Calculated properties

At the r2SCAN+rVV10 level, Ba₃GdInS₆ (No. 167) shows a bulk/shear modulus ratio of 1.76, a longitudinal acoustic velocity of 4.39 km s⁻¹, a v_t of 2.50 km s⁻¹, a mean sound speed of 2.77 km s⁻¹, a Debye temperature of 277 K and a κ_min of 0.59 W/m-K.
At the DFT-r2SCAN level, Y₂Pt₄Al₅ (No. 69) (remark: metallic, and in good metals electrons carry most of the heat) shows a bulk/shear modulus ratio of 2.10, a longitudinal acoustic velocity of 4.95 km s⁻¹, a v_t of 2.67 km s⁻¹, a mean sound speed of 2.98 km s⁻¹, a Debye temperature of 338 K and a κ_min of 0.83 W/m-K.
At the DFT-r2SCAN level, ordered ScPt₂Ga₀.₅Al₀.₅ (No. 164) (remark: metallic, and in good metals electrons carry most of the heat) shows a bulk/shear modulus ratio of 3.56, a longitudinal acoustic velocity of 4.38 km s⁻¹, a v_t of 1.98 km s⁻¹, a mean sound speed of 2.23 km s⁻¹, a Debye temperature of 258 K and a κ_min of 0.70 W/m-K.
According to r2SCAN+rVV10, C₉H₄FeN₂O₄ (No. 14) has a bulk/shear modulus ratio of 2.66, a longitudinal acoustic velocity of 4.87 km s⁻¹, a v_t of 2.44 km s⁻¹, a mean sound speed of 2.73 km s⁻¹, a Debye temperature of 382 K and a κ_min of 1.2 W/m-K.
At the DFT-r2SCAN level, ScMn₆Sn₆ (No. 191) (remark: metallic, and in good metals electrons carry most of the heat) shows a bulk/shear modulus ratio of 1.31, a longitudinal acoustic velocity of 4.21 km s⁻¹, a v_t of 2.59 km s⁻¹, a mean sound speed of 2.85 km s⁻¹, a Debye temperature of 320 K and a κ_min of 0.74 W/m-K.
At the DFT-r2SCAN level, Zr₄NbRu₅ (No. 123) (remark: metallic, and in good metals electrons carry most of the heat) shows a bulk/shear modulus ratio of 2.49, a longitudinal acoustic velocity of 5.74 km s⁻¹, a v_t of 2.94 km s⁻¹, a mean sound speed of 3.29 km s⁻¹, a Debye temperature of 381 K and a κ_min of 0.98 W/m-K.
According to r2SCAN+rVV10, Ag₂MgGeTe₄ (No. 121) has a bulk/shear modulus ratio of 3.44, a longitudinal acoustic velocity of 3.39 km s⁻¹, a v_t of 1.55 km s⁻¹, a mean sound speed of 1.75 km s⁻¹, a Debye temperature of 165 K and a κ_min of 0.36 W/m-K.
According to DFT-r2SCAN, Tl2TiGe3O9 (P63/m) has a bulk/shear modulus ratio of 2.27, a longitudinal acoustic velocity of 4.38 km s⁻¹, a v_t of 2.30 km s⁻¹, a mean sound speed of 2.58 km s⁻¹, a Debye temperature of 314 K and a κ_min of 0.84 W/m-K.
According to DFT-r2SCAN, Ti₅Bi₂ (No. 12) (remark: metallic, and in good metals electrons carry most of the heat) has a bulk/shear modulus ratio of 1.80, a longitudinal acoustic velocity of 4.75 km s⁻¹, a v_t of 2.68 km s⁻¹, a mean sound speed of 2.98 km s⁻¹, a Debye temperature of 333 K and a κ_min of 0.79 W/m-K.
At the r2SCAN+U level, NiFeTeO6 (P42nm) shows a bulk/shear modulus ratio of 2.37, a longitudinal acoustic velocity of 6.98 km s⁻¹, a v_t of 3.63 km s⁻¹, a mean sound speed of 4.06 km s⁻¹, a Debye temperature of 551 K and a κ_min of 1.6 W/m-K.
At the DFT-r2SCAN level, Ag₂GeTeO₆ (No. 163) shows a bulk/shear modulus ratio of 7.43, a longitudinal acoustic velocity of 4.60 km s⁻¹, a v_t of 1.56 km s⁻¹, a mean sound speed of 1.77 km s⁻¹, a Debye temperature of 225 K and a κ_min of 0.78 W/m-K.
At the DFT-r2SCAN level, TiRhAl (No. 189) (remark: metallic, and in good metals electrons carry most of the heat) shows a bulk/shear modulus ratio of 2.46, a longitudinal acoustic velocity of 6.36 km s⁻¹, a v_t of 3.27 km s⁻¹, a mean sound speed of 3.66 km s⁻¹, a Debye temperature of 442 K and a κ_min of 1.2 W/m-K.
According to r2SCAN+rVV10, BaIn₂Se₄ (No. 97) has a bulk/shear modulus ratio of 1.69, a longitudinal acoustic velocity of 3.22 km s⁻¹, a v_t of 1.85 km s⁻¹, a mean sound speed of 2.06 km s⁻¹, a Debye temperature of 195 K and a κ_min of 0.39 W/m-K.
According to DFT-r2SCAN, FeIr₃ (No. 194) (remark: metallic, and in good metals electrons carry most of the heat) has a bulk/shear modulus ratio of 2.23, a longitudinal acoustic velocity of 5.06 km s⁻¹, a v_t of 2.68 km s⁻¹, a mean sound speed of 3.00 km s⁻¹, a Debye temperature of 372 K and a κ_min of 1.0 W/m-K.
According to DFT-r2SCAN, TiSn(BO3)2 (R-3) has a bulk/shear modulus ratio of 2.23, a longitudinal acoustic velocity of 6.76 km s⁻¹, a v_t of 3.58 km s⁻¹, a mean sound speed of 4.00 km s⁻¹, a Debye temperature of 533 K and a κ_min of 1.6 W/m-K.
At the DFT-r2SCAN level, AgTaF6 (P42/mcm) shows a bulk/shear modulus ratio of 9.95, a longitudinal acoustic velocity of 2.84 km s⁻¹, a v_t of 0.85 km s⁻¹, a mean sound speed of 0.96 km s⁻¹, a Debye temperature of 117 K and a κ_min of 0.42 W/m-K.
According to r2SCAN+rVV10, BiMoS (No. 12) (remark: metallic, and in good metals electrons carry most of the heat) has a bulk/shear modulus ratio of 1.62, a longitudinal acoustic velocity of 3.63 km s⁻¹, a v_t of 2.11 km s⁻¹, a mean sound speed of 2.34 km s⁻¹, a Debye temperature of 249 K and a κ_min of 0.56 W/m-K.
According to DFT-r2SCAN, Cr₂MnZnN (No. 38) (remark: metallic, and in good metals electrons carry most of the heat) has a bulk/shear modulus ratio of 1.46, a longitudinal acoustic velocity of 6.17 km s⁻¹, a v_t of 3.69 km s⁻¹, a mean sound speed of 4.09 km s⁻¹, a Debye temperature of 524 K and a κ_min of 1.4 W/m-K.
According to DFT-r2SCAN, MoCr₃ (No. 225) (remark: metallic, and in good metals electrons carry most of the heat) has a bulk/shear modulus ratio of 1.25, a longitudinal acoustic velocity of 6.32 km s⁻¹, a v_t of 3.93 km s⁻¹, a mean sound speed of 4.33 km s⁻¹, a Debye temperature of 542 K and a κ_min of 1.4 W/m-K.
At the DFT-r2SCAN level, ordered Ba₀.₅Ca₀.₅SeO₄ (No. 148) shows a bulk/shear modulus ratio of 1.99, a longitudinal acoustic velocity of 4.32 km s⁻¹, a v_t of 2.37 km s⁻¹, a mean sound speed of 2.64 km s⁻¹, a Debye temperature of 319 K and a κ_min of 0.83 W/m-K.
At the DFT-r2SCAN level, Y4CoB14 (P4/mnc) (remark: metallic, and in good metals electrons carry most of the heat) shows a bulk/shear modulus ratio of 1.17, a longitudinal acoustic velocity of 9.21 km s⁻¹, a v_t of 5.82 km s⁻¹, a mean sound speed of 6.41 km s⁻¹, a Debye temperature of 877 K and a κ_min of 2.5 W/m-K.
According to DFT-r2SCAN, Ba₈IrPdPt₂ (No. 65) (remark: metallic, and in good metals electrons carry most of the heat) has a bulk/shear modulus ratio of 2.21, a longitudinal acoustic velocity of 2.64 km s⁻¹, a v_t of 1.40 km s⁻¹, a mean sound speed of 1.56 km s⁻¹, a Debye temperature of 133 K and a κ_min of 0.25 W/m-K.
According to DFT-r2SCAN, Cs₂AgF₄ (No. 64) has a bulk/shear modulus ratio of 2.60, a longitudinal acoustic velocity of 3.05 km s⁻¹, a v_t of 1.53 km s⁻¹, a mean sound speed of 1.72 km s⁻¹, a Debye temperature of 185 K and a κ_min of 0.44 W/m-K.
At the DFT-r2SCAN level, antiperovskite Fe3SnC (Pm-3m) (remark: metallic, and in good metals electrons carry most of the heat) shows a bulk/shear modulus ratio of 1.84, a longitudinal acoustic velocity of 5.57 km s⁻¹, a v_t of 3.13 km s⁻¹, a mean sound speed of 3.48 km s⁻¹, a Debye temperature of 451 K and a κ_min of 1.2 W/m-K.
At the r2SCAN+U level, Mg₂TaMoO₆ (No. 11) shows a bulk/shear modulus ratio of 2.12, a longitudinal acoustic velocity of 6.83 km s⁻¹, a v_t of 3.68 km s⁻¹, a mean sound speed of 4.10 km s⁻¹, a Debye temperature of 551 K and a κ_min of 1.6 W/m-K.
At the r2SCAN+rVV10 level, C₁₄H₁₂N₂O₈ (No. 2) shows a bulk/shear modulus ratio of 2.27, a longitudinal acoustic velocity of 5.03 km s⁻¹, a v_t of 2.65 km s⁻¹, a mean sound speed of 2.96 km s⁻¹, a Debye temperature of 428 K and a κ_min of 1.4 W/m-K.
At the DFT-r2SCAN level, MoNi6Cu (P4/mmm) (remark: metallic, and in good metals electrons carry most of the heat) shows a bulk/shear modulus ratio of 2.35, a longitudinal acoustic velocity of 6.13 km s⁻¹, a v_t of 3.19 km s⁻¹, a mean sound speed of 3.57 km s⁻¹, a Debye temperature of 476 K and a κ_min of 1.4 W/m-K.
At the DFT-r2SCAN level, Y₃Au₂Al₇ (No. 166) (remark: metallic, and in good metals electrons carry most of the heat) shows a bulk/shear modulus ratio of 1.54, a longitudinal acoustic velocity of 5.49 km s⁻¹, a v_t of 3.24 km s⁻¹, a mean sound speed of 3.59 km s⁻¹, a Debye temperature of 399 K and a κ_min of 0.93 W/m-K.
At the DFT-r2SCAN level, BaAgGa₂Ge (No. 44) (remark: metallic, and in good metals electrons carry most of the heat) shows a bulk/shear modulus ratio of 1.87, a longitudinal acoustic velocity of 3.81 km s⁻¹, a v_t of 2.13 km s⁻¹, a mean sound speed of 2.37 km s⁻¹, a Debye temperature of 249 K and a κ_min of 0.56 W/m-K.
At the DFT-r2SCAN level, YbMn₂Ge₂ (No. 139) (remark: metallic, and in good metals electrons carry most of the heat) shows a bulk/shear modulus ratio of 1.46, a longitudinal acoustic velocity of 4.18 km s⁻¹, a v_t of 2.50 km s⁻¹, a mean sound speed of 2.76 km s⁻¹, a Debye temperature of 313 K and a κ_min of 0.74 W/m-K.
According to DFT-r2SCAN, RhTi5S10 (P-1) (remark: metallic, and in good metals electrons carry most of the heat) has a bulk/shear modulus ratio of 1.45, a longitudinal acoustic velocity of 5.96 km s⁻¹, a v_t of 3.58 km s⁻¹, a mean sound speed of 3.96 km s⁻¹, a Debye temperature of 449 K and a κ_min of 1.1 W/m-K.
According to DFT-r2SCAN, Mg₃RhGa₂ (No. 71) (remark: metallic, and in good metals electrons carry most of the heat) has a bulk/shear modulus ratio of 2.63, a longitudinal acoustic velocity of 4.76 km s⁻¹, a v_t of 2.39 km s⁻¹, a mean sound speed of 2.68 km s⁻¹, a Debye temperature of 305 K and a κ_min of 0.78 W/m-K.